{"formula": "orthorhombic dicalcium aluminate (Ca₂Al₂O₅)", "sg": "Fmmm", "xc": "HSE06", "lattice constant a [Å]": 7.447, "lattice parameter b [Å]": 7.643, "c lattice constant [Å]": 14.40}
{"formula": "tetragonal Nb₃Al₅", "sg": "P4/mmm", "case": "point defect Ga(Al) (next to 6 Al and 6 Nb), 1 in 20", "xc": "r²SCAN", "lattice constant a [Å]": 3.958, "c lattice constant [Å]": 8.287, "doped-site bond distance d_avg, averaged over the 12 nearest neighbours [Å]": 2.844, "relative change in mean atomic volume [%]": -0.112}
{"formula": "monoclinic Fe₃RhSb₈", "sg": "P2/m", "xc": "GGA-PBEsol", "lattice constant a [Å]": 5.781, "lattice parameter b [Å]": 3.183, "c lattice constant [Å]": 12.95}
{"formula": "orthorhombic Ba₅Au₂Bi", "sg": "Fmmm", "case": "point defect La(Ba) (14-fold site), 1 in 20", "xc": "GGA-PBEsol", "lattice constant a [Å]": 12.49, "lattice parameter b [Å]": 12.48, "c lattice constant [Å]": 15.07, "doped-site bond distance d_avg, averaged over the 14 nearest neighbours [Å]": 3.707, "relative change in mean atomic volume [%]": -1.253}
{"formula": "trigonal SnSi₄C₃Ge₂", "sg": "P3m1", "case": "point defect N(C) (next to 1 Si), 1 in 9", "xc": "r²SCAN", "lattice constant a [Å]": 3.483, "c lattice constant [Å]": 14.68, "average distance from the impurity site to its closest neighbour [Å]": 1.822, "relative change in mean atomic volume [%]": -0.149}
{"formula": "hexagonal Ba₂NiAuAs₂", "sg": "P6̄m2", "xc": "r²SCAN", "lattice constant a [Å]": 4.360, "c lattice constant [Å]": 9.466}
{"formula": "monoclinic Hf₂S₂SeTe", "sg": "Pm", "case": "point defect Nb(Hf) (next to 2 S, 2 Se and 2 Te), 1 in 8", "xc": "r2SCAN+D3(BJ)", "lattice constant a [Å]": 6.369, "lattice parameter b [Å]": 3.676, "c lattice constant [Å]": 6.417, "doped-site bond distance d_avg, averaged over the 6 nearest neighbours [Å]": 2.664, "relative change in mean atomic volume [%]": -1.625}
{"formula": "Ba3Hf2VO9", "sg": "P-3m1", "xc": "r²SCAN", "lattice constant a [Å]": 5.785, "c lattice constant [Å]": 7.107}
{"formula": "CsCl-type MnPd", "case": "point defect Zr(Mn), 1 in 16", "xc": "r²SCAN", "lattice constant a [Å]": 3.127, "doped-site bond distance d_avg, averaged over the 8 nearest neighbours [Å]": 2.720, "relative change in mean atomic volume [%]": 1.775}
{"formula": "orthorhombic FrTe", "sg": "Pbam", "case": "point defect Se(Te), 1 in 16", "xc": "HSE06", "lattice constant a [Å]": 6.382, "lattice parameter b [Å]": 12.02, "c lattice constant [Å]": 5.092, "average distance from the impurity site to its closest neighbour [Å]": 2.592, "relative change in mean atomic volume [%]": -0.043}
{"formula": "tetragonal zirconium monosulfide (ZrS)", "sg": "P4/nmm", "case": "point defect Mg(Zr), 5% Mg", "xc": "r²SCAN", "lattice constant a [Å]": 3.609, "c lattice constant [Å]": 5.539, "doped-site bond distance d_avg, averaged over the 6 nearest neighbours [Å]": 2.565, "relative change in mean atomic volume [%]": 0.187}
{"formula": "Hf3Ti3Al2", "sg": "Pmmm", "xc": "r²SCAN", "lattice constant a [Å]": 4.200, "lattice parameter b [Å]": 4.208, "c lattice constant [Å]": 8.299}
{"formula": "InAuZrTe3", "sg": "P-1", "case": "Hg substituting for In, 1 in 6", "xc": "GGA-PBEsol", "lattice constant a [Å]": 4.036, "lattice parameter b [Å]": 8.708, "c lattice constant [Å]": 9.983, "doped-site bond distance d_avg, averaged over the 7 nearest neighbours [Å]": 3.358, "relative change in mean atomic volume [%]": 0.167}
{"formula": "tetragonal Ti₂CuPtAl₄", "sg": "P4/mmm", "xc": "r²SCAN", "lattice constant a [Å]": 2.873, "c lattice constant [Å]": 7.206, "ρ [g/cc]": 6.455, "mean nearest-neighbour (NN) spacing [Å]": 2.664, "average distance from Cu to its 12 nearest neighbors [Å]": 2.697, "average distance from Pt to its 12 nearest neighbors [Å]": 2.697}
{"formula": "rhombohedral SrHfP₂", "sg": "R3m", "case": "point defect Sb(P) (6-fold site), 1 in 14", "xc": "r²SCAN", "lattice constant a [Å]": 3.909, "c lattice constant [Å]": 21.35, "doped-site bond distance d_avg, averaged over the 6 nearest neighbours [Å]": 2.986, "relative change in mean atomic volume [%]": 2.317}
{"formula": "InGaAl2N4", "sg": "Pm", "xc": "r²SCAN", "lattice constant a [Å]": 5.239, "lattice parameter b [Å]": 3.213, "c lattice constant [Å]": 11.22}